Computed values

W3MoCr4N8 (space group P-3m1) was studied in DFT (r2SCAN) (remark: doubtful), where its mean atomic volume equals 9.1 Å3/atom.